{"compound": "luzonite Ga3AlAs4", "system": "arsenic-site hydrogen (H_As), ordered alloy", "method": "r2SCAN with HSE06 band edges", "E(0/2+) - E_VBM [eV]": 0.63, "E_CBM - E(0/2+) [eV]": 1.05, "E(2−/0) - E_VBM [eV]": 1.15, "E_CBM - E(2−/0) [eV]": 0.53}
{"compound": "fluorine loss from adsorbed SiClF (SiClF* → SiCl* + F*) on the Mo/Si-terminated (110) slab of tetragonal MoSi2", "method": "RPBE//rev-vdW-DF2", "remark": "not checked against measurements", "reaction energy with each species adsorbed separately [eV]": 0.21}
{"compound": "hafnon (HfSiO4)", "system": "hafnium-site potassium (K_Hf)", "method": "hybrid DFT (HSE06)", "ZPL (e⁻ capture at q = -2) [eV]": 5.67, "reorganisation energy λ for electron capture by a centre of charge -2 [eV]": 1.35, "average phonon energy ⟨ħω⟩ for electron trapping at a defect of charge -2 [meV]": 81, "lower bound on the HR factor for electron capture at charge -2": 16.7, "classical nonradiative multiphonon (NMP) barrier for electron capture in charge state -2 [eV]": 3.45, "photoluminescence peak energy for radiative recombination of a conduction-band electron with the defect in charge state -2 [eV]": 4.32}
{"compound": "bixbyite In2O3", "space_group": "Ia-3", "system": "Ru on In's site, on the In site with 6 O neighbours at a mean 2.18 Å, net spin 2 μB at charge +1 and 1 μB at charge 0", "method": "r2SCAN + one-dimensional multiphonon theory with HSE06 coupling", "remark": "a real capture probably passes through an excited state; one charge would lose its carrier to a band; other routes probably dominate; such values missed their lab check badly, and real capture can be far faster", "direct NMP electron capture cross section, 300 K, charge state +1 [cm²]": 3.2e-22}
{"compound": "the aqueous cleavage of the Hf-O bond of Hf(OH)3-OAl(OH)2(H2O) (a cluster model of doped or mixed HfO2) by F⁻", "system": "3 further explicit waters, etchant at 1 mol/L, a path on which the metal first binds the new group", "method": "r2SCAN-D4/SMD//B3LYP-D4", "remark": "this method missed its lab check; the metal has fewer neighbors than in many solids, so may react far more easily than its film; the metal may hold too few waters; ωB97M-V's barriers on metals are below measured ones; forms with a further bridge, which can be much lower, were left out", "free energy of activation ΔG_act (25 °C, max. rise from reactants or any prior minimum) [kJ mol⁻¹]": 45.1, "lg(k/s⁻¹) per bond from Eyring theory at 25 °C and c(etchant) = 1 mol/L": 4.9}
{"compound": "amorphous Ga2O3", "system": "H atom (of a hydroxyl; nearest O at 1.003 and 1.61 Å; its O has Ga at 1.85 Å (which has 5 O), Ga at 2.01 Å (6 O)) at interstitial H (charge -1; as a hydroxyl; nearest metals Ga at 2.4 Å, Ga at 2.5 Å, Ga at 2.7 Å, Ga at 3.3 Å and Ga at 3.3 Å)", "method": "DFT (r2SCAN)", "remark": "such values missed their lab check, which had only other elements; a learned potential made the glass; metals trap two of the electrons; includes a lasting rearrangement of the glass", "²H C_Q [MHz]": 0.180, "asymmetry parameter of the nuclear quadrupole interaction": 0.13}
{"compound": "HfZrO4", "space_group": "Pc", "system": "La on Hf's site next to Y on Zr's site, polar orthorhombic phase, Hf and Zr in alternate (001) planes, charge -1, spin 1/2, about C1 symmetry, nucleus: Hf with 7 O at 2.07 to 2.20 Å, 2.13 Å from the atom with the most spin", "method": "r2SCAN on HSE06 geometries", "remark": "this charge is never the stable one; the defect's images may have set the spin's place; the isotropic part lacks core polarization", "¹⁷⁷Hf Fermi contact hyperfine interaction [MHz]": -16.0, "axial part (A∥ − A_iso)/2 of the ¹⁷⁷Hf hyperfine tensor [MHz]": -0.45}
{"compound": "the reaction cyclo[C(O)CHCHCHCHCH]* → CHCHCHCHCHCO* on Rh(100)", "method": "rev-vdW-DF2", "C–C distance at the transition state (breaking bond) [Å]": 1.97, "ν_imag of the transition state (magnitude, slab frozen) [cm⁻¹]": 281, "transition-state net Bader charge of the adsorbate [e]": -0.40, "ΔZPE‡ (forward) [eV]": -0.05}
{"compound": "otherwise chlorine-terminated Si(001)-2×1 surface", "system": "reaction F* + H* → HF(g) (recombinative desorption) at the two atoms of one dimer (Ge-F and Ge-H), 2.36 nm² surface cell", "method": "rev-vdW-DF2//r2SCAN+rVV10", "remark": "r2SCAN+rVV10 missed its lab check on barriers", "activation energy [eV]": 1.57, "activation barrier for the reverse reaction, starting from the adsorbed products [eV]": 0.41}
{"compound": "NbOI2-type NbOBr2 monolayer", "system": "at +2% strain along the metal-oxygen chain axis with the other axis held, in a form with no polar shift, on the polar form's lattice", "method": "DFT (r2SCAN)", "remark": "not checked against measurements", "energy relative to the polar phase [meV per 8-atom cell]": 187.39}
{"compound": "wet-etch step in which acid hydrolysis with H3O⁺(aq) breaks the B-O bond of B(OH)2-OSi(OH)3 (model cluster for borosilicate glass)", "system": "associative attack at 1 molar etchant, with 2 more water molecules included explicitly", "method": "PBE0-D3(BJ)/SMD//B3LYP-D4", "remark": "this method missed its lab check; probably too high, as the hydronium must stay beside the bond", "relative Gibbs energy of the pre-reactive complex (25 °C, separated reactants as zero) [kJ mol⁻¹]": 15.9, "ΔG‡(TS1) vs. separated reactants (B–O formation, 25 °C) [kJ mol⁻¹]": 53.2, "free energy of intermediate 1 (adduct) at 25 °C with respect to the separated reactants [kJ mol⁻¹]": 43.9, "relative free energy at 25 °C of the adduct formed as the second intermediate, with the sum of the isolated reactants set to zero [kJ mol⁻¹]": 62.0, "ΔG(TS3, B–O cleavage + H transfer) vs. separated reactants at 25 °C [kJ mol⁻¹]": 62.5, "Gibbs energy ΔG of the post-reactive complex relative to the reactants at infinite separation (25 °C) [kJ mol⁻¹]": 26.7}
{"compound": "O vacancy with added H and OH near the interface of HfO2/SiO2 on Si(001)", "system": "in amorphous SiO2, 0.1 Å from interface 1, where the upper (001) face of Si meets SiO2", "method": "DFT (r2SCAN)", "remark": "one site in one model; a lower structure may be missing; not checked against measurements", "passivation reaction energy (negative = exothermic) with H2 and O2 molecules as reservoirs, EF at mid-gap of Si [eV]": -3.40, "passivation reaction energy (negative if exothermic) from H2O (Fermi level at mid-gap of Si) [eV]": -0.92}
{"compound": "dissociation step *CH3C → *CH3 + *C on the Al-terminated (100) facet of NiAl", "method": "r2SCAN+rVV10//rev-vdW-DF2", "remark": "the same calculation in rev-vdW-DF2 missed its lab check", "energy barrier for the surface reaction from the adsorbed initial state [eV]": 1.39}
{"compound": "SiH3(NiPr2) on a free-standing WS2 monolayer", "system": "molecularly adsorbed at 0.72 per nm²", "method": "r2SCAN+rVV10", "min. nonbonded d(H···S), H in adsorbate, S in surface [Å]": 2.98}
{"compound": "the aqueous cleavage of the Sn-O bond of Sn(OH)3-OSn(OH)3 (a cluster model of SnO2) by H2O2 (keeping its O-O bond)", "system": "3 further explicit waters, etchant at 1 mol/L, a path on which the metal first binds the new group", "method": "ωB97M-V/SMD//B3LYP-D4", "remark": "this method missed its lab check; the metal has fewer neighbors than in many solids, so may react far more easily than its film; the metal may hold too few waters; ωB97M-V's barriers on metals are below measured ones; forms with a further bridge, which can be much lower, were left out", "free energy of activation ΔG_act (25 °C, max. rise from reactants or any prior minimum) [kJ mol⁻¹]": 41.2, "lg(k/s⁻¹) per bond from Eyring theory at 25 °C and c(etchant) = 1 mol/L": 5.6}
{"compound": "reaction Al(N(CH3)2)Cl* → Al(N(CH3)2)* + Cl* on Al/Cu-terminated η2-CuAl(001) (axes b < c < a)", "method": "harmonic transition-state theory on RPBE//rev-vdW-DF2", "base-10 logarithm of the forward reaction rate constant in s⁻¹ at 200 °C": 4.4, "base-10 logarithm of the forward reaction rate constant in s⁻¹ at 300 °C": 5.8, "base-10 logarithm of the forward reaction rate constant in s⁻¹ at 400 °C": 6.8, "log10 of the reverse rate constant in s⁻¹ at 300 °C, per site at unit coverages": 8.0}
{"compound": "wurtzite AlN", "space_group": "P63mc", "system": "Co on Al's site, charge 0, spin 2, about Cs symmetry, nucleus: Al with 4 N at 1.89 to 1.90 Å, 3.11 Å from the atom with the most spin, mean of 2 alike", "method": "r2SCAN on HSE06 geometries", "remark": "the sign means little, as η is near 1", "²⁷Al quadrupolar coupling constant [MHz]": 1.28}
{"compound": "SiH3CH3* dissociation to CH3* and SiH3* on the Si-terminated TaSi2(10-12) surface at a precoverage of 6.5 I nm⁻²", "system": "1.53 nm² surface supercell", "method": "optB88-vdW//rev-vdW-DF2", "remark": "the same calculation in rev-vdW-DF2 missed its lab check on clean surfaces' barriers; the surface itself rearranges; an adsorbed state may be short-lived; the barrier may be far too high, as the path may not begin at the reactant's lowest pose; the search may have missed a lower arrangement of the layer; only an estimate, as no saddle converged", "energy barrier for the surface reaction from the adsorbed initial state [eV]": 2.23}
{"compound": "reaction SiH4* + Cl* → SiH3* + HCl* on Ru/Si-terminated CsCl-type RuSi(110) precovered with 7.2 Cl per nm²", "system": "0.97 nm² surface supercell", "method": "RPBE//rev-vdW-DF2", "remark": "the surface itself rearranges; the layer rearranges into a higher form than its reference, and a lower one may exist", "ETS − EIS, with the reactants adsorbed separately as the initial state [eV]": 0.80}
{"compound": "single H2 molecule on a pristine free-standing 1H-MoS2 monolayer", "method": "RPBE-D3(0) on r2SCAN+rVV10 geometries", "remark": "r2SCAN+rVV10 missed its lab check on the few such cases measured; one such state, which may not be the lowest", "dissociative chemisorption energy relative to the free gas molecule [eV]": 2.83}
{"compound": "a-InGaZnO (In:Ga:Zn = 5:1:6)", "system": "O atom (bonded to 2 In and 1 Zn at 1.93 to 2.13 Å), quenched structure 5, no defects", "method": "r2SCAN with semicore states", "remark": "such values missed their lab check; a learned potential made the glass", "oxygen-17 quadrupolar coupling C_Q [MHz]": 2.91}
{"compound": "GaN, layered hexagonal, buckling suppressed by constraint, cation-site dopants Zn (16.7%) and Ge (16.7%)", "system": "fully relaxed, single Ga32Zn8Ge8N48 SQS", "method": "DFT-PBEsol", "remark": "not checked against measurements", "unit-cell edge length a [Å]": 3.311, "lattice constant c [Å]": 4.720}
{"compound": "CoAl", "space_group": "Pm-3m", "system": "[111] tensile test under a steady hydrostatic tensile preload of 2 GPa, otherwise free to deform, stress and strain zeroed after preloading", "method": "DFT (r2SCAN)", "remark": "run without spin, though a magnetic state lies lower at the highest stress", "ΔH at tensile strain ε = 30% [meV atom⁻¹]": 494.4, "ΔH at tensile strain ε = 32.5% [meV atom⁻¹]": 544.0}
{"compound": "clean hexagonal La2O3(0001)", "system": "surface O atom (bonded to H and 3 La; 0.4 Å above the adsorbate-free surface's top heavy atom) beside reacted acetylacetone (enol) (split into C5H7O2 (on La) and H (on O)), at a coverage of 0.83/nm²", "method": "r2SCAN on r2SCAN+rVV10 geometries", "remark": "other products may be lower", "Q_Bader of O (ground state) [e]": -1.39}